## amorphous Si2N2O surface with NH2, OH and NH densities of 1.7, 3.4 and 3.4 nm⁻², respectively, Hf atom (bonded to 4 F, and to 2 N of the surface) of intact adsorbed HfF4, coverage 0.85 per nm²
PBEsol ΔSCF on r2SCAN+rVV10 geometries results
remark: its lab check passed, but had no case like this; one small patch, and a learned potential made the glass; the surface is metastable, as it has a lower form; its calibration, in a metal, may not carry over; less sure for a transition metal in a compound
core-level Hf 4f7/2 binding energy (from the vacuum level of the adsorbate-free surface, calibrated to one measured line): 21.85 eV

## RuSi (Pm-3m, No. 221), vacancy-mediated Fe diffusion, on Ru's site, paired with a vacancy of Ru, rich limits set by the pure elements or spontaneous vacancies, ignoring other compounds
PBEsol on r2SCAN geometries results
remark: the same calculation in r2SCAN missed its lab check; an upper bound; diffusion in real samples may be far faster
activation energy of diffusion with equilibrium vacancies (Ru-rich): 5.31 eV
activation energy of diffusion with equilibrium vacancies (Si-rich): 4.39 eV

## monoclinic ZrO2, Si replacing Zr neighboring Ca replacing Zr (Si_Zr–Ca_Zr), charge -2, C1 symmetry
PBEsol at r2SCAN's lattice results
mean distance from Si to 3 O neighbours (for the defect's Si): 1.661 Å

## rutile GeO2, Zn replacing Ge (Zn_Ge), charge +1, spin 3/2, about C2h symmetry, nucleus: O with 3 Ge at 1.88 to 1.90 Å, 4.8 Å from the atom with the most spin, mean of 2 alike
PBEsol on HSE06 geometries results
remark: another electronic state than HSE06's; not a gapped ground state in this method
isotropic ¹⁷O hyperfine coupling a: -0.75 MHz
axial ¹⁷O hyperfine coupling b (A∥ = a + 2b): -0.84 MHz
quadrupole coupling eQVzz/h of ¹⁷O: 7.56 MHz
net spin on the atom (in its Voronoi cell): 0.026 electrons